First-principles data

We ran PBEsol on Mg5HfAl2B4 (space group P-6m2, no. 187) and found that its ΔEf is -0.21 eV per atom. We ran r²SCAN on ThSbS (space group Immm) and found that its average volume per atom is 27.9 Å³ per atom. When CsGaI4 (space group I41/a, no. 88) is calculated with r2SCAN+rVV10, the magnetization M is 0.00 μB per atom. When PtCu2Bi (space group F-43m, no. 216) is calculated with PBEsol, the average volume per atom is 16.3 Å³ per atom. We ran PBE on ordered CeGe0.5Si1.5 (space group P-6m2, no. 187) and found that its calculated density is 5.94 g cm⁻³, its formation energy ΔEcp relative to the most competing phases is 40 meV per atom, its cohesive energy (E_coh) is 4.97 eV per atom and its total DOS at the Fermi energy is 1.15 per eV per atom. When CsAu3Zn4 (space group P4/mmm, no. 123) is calculated with r²SCAN, the calculated density is 8.57 g cm⁻³, the cohesive energy (E_coh) is 2.28 eV per atom and the total DOS at the Fermi energy is 0.326 per eV per atom. When Li2Sn2O5 (space group C2/m, no. 12) is calculated with r²SCAN, the calculated density is 5.37 g cm⁻³, the formation energy ΔEcp relative to the most competing phases is 106 meV per atom and the cohesive energy (E_coh) is 4.54 eV per atom. We ran PBEsol on beta-SrCN2 (space group R-3m, no. 166) and found that its calculated density is 3.14 g cm⁻³. We ran r²SCAN on NaY3SiS7 (space group P63) and found that its electronic dielectric constant is 6.33. We ran HSE06 on stannite Cu2CdSiTe4 and found that its ΔEf is -0.31 eV per atom. We ran r2SCAN+rVV10 on Hf2BCl2 (space group R-3m) and found that its average volume per atom is 18.6 Å³ per atom. We ran r²SCAN on Dy2Tl5In (space group P4/mmm) (remark: 4f levels left out) and found that its computed band gap is 0.00 eV.